Computed values

With LC-ωPBE, we obtain for an O vacancy near the interface of m-HfO2(001) on a-SiO2 (2.2 Å into the amorphous SiO2 from interface 1, total charge 0, reaction: among the atoms of Si-Si + a free H atom, a step that breaks Si-Si and Si-O and forms Si-H) (remark: one path at one site in one model; a more direct path may be much lower; not checked against measurements) an energy of the transition state relative to the neutral site alone and a free H atom of 0.13 eV. With r2SCAN+rVV10, we obtain for an O vacancy near the interface of amorphous SiO2 on amorphous InGaZnO4 (5.9 Å into the amorphous SiO2 from interface 2, total charge 0, reaction: Si-Si + a free H atom → Si• + H-Si, or a bridge of H) (remark: one path at one site in one model; not checked against measurements) an energy of the transition state relative to the neutral site alone and a free H atom of -0.15 eV.